Simulation summary

Compound  Space group  System  Functional  Ead of NH3 on a metal(loid) cation [eV]
HfZr2SnO8  P2  (1 1 -1) face  r²SCAN  -1.94